tetragonal TiPt2Al (P4/mmm)
functional: EAM (force field)
remark: doubtful: it relaxed to a cell whose proportions differ from the given one's by over 8%
elastic tensor component C44: 60.75 GPa
isotropic Poisson ratio (VRH): 0.381
aggregate compressional wave velocity VP: 4.421 km s⁻¹
vt (polycrystal): 1.937 km s⁻¹
Debye temperature (elastic): 260.8 K